Calculated properties

diamond cubic Si in Fd-3m, N on Si's site next to Sn on Si's site, charge 0, spin 1/2, about C3v symmetry, nucleus: Si with 4 Si at 2.35 to 2.37 Å, 7.63 Å from the atom with the most spin, mean of 3 alike | HSE06 (remark: rough, as it's sensitive to the k-mesh; the isotropic part lacks core polarization) | A_iso(²⁹Si) -8.96 MHz | axial spin-dipolar term b of the ²⁹Si A-tensor (A∥ = a_iso + 2b) -0.42 MHz
α-quartz SiO2 in P3221, C on O's site next to Mg on Si's site, charge 0, spin 1, about C1 symmetry, nucleus: Si with 3 O at 1.62 Å and 1 C at 1.84 Å, 1.84 Å from the atom with the most spin | PBEsol on HSE06 geometries (remark: the ground state is unsure; the isotropic part lacks core polarization) | A_iso(²⁹Si) -27.9 MHz | axial spin-dipolar term b of the ²⁹Si A-tensor (A∥ = a_iso + 2b) -3.40 MHz
4H-SiC in P63mc, #186, manganese atom occupying a silicon lattice site, 4H polytype, charge 0, spin 3/2, on the hexagonal site of Si, about C3v symmetry, nucleus: Si with 4 C at 1.87 to 1.89 Å, 3.12 Å from the atom with the most spin, mean of 3 alike | HSE06 (remark: may be spin-contaminated; the isotropic part lacks core polarization) | A_iso(²⁹Si) -14.7 MHz | axial spin-dipolar term b of the ²⁹Si A-tensor (A∥ = a_iso + 2b) -1.08 MHz
β-Si3N4 in P63/m, Au on Si's site, charge +1, spin 1, about C1 symmetry, nucleus: Si with 4 N at 1.69 to 1.77 Å, 3.3 Å from the atom with the most spin | DD-PBE0 on HSE06 geometries (remark: the isotropic part lacks core polarization) | A_iso(²⁹Si) 11.3 MHz | axial spin-dipolar term b of the ²⁹Si A-tensor (A∥ = a_iso + 2b) -0.82 MHz